Calculated properties

Compound	Space group	Method	Net moment [μB per atom]
Mn5Ti3Ge2O20	P2/m	r²SCAN+U	0.00